Computed values

Calculations on PtSn₃S₈ in P3̄m1, No. 164 with N12-SX yield a theoretical VBM–CBM gap of 1.70 eV.
Calculations on Co₅Ir₂Pt₃ in P3m1, No. 156 with PBEsol yield a volume per atom of 12.9 Å³ per atom.
With PBEsol, we obtain for Ti3Fe8Al in P3m1 a net magnetization of 0.52 μB per atom.
Calculations on Cu₈SiGe₃S₁₂ in P1, No. 1 with HSE06 yield a theoretical VBM–CBM gap of 1.75 eV.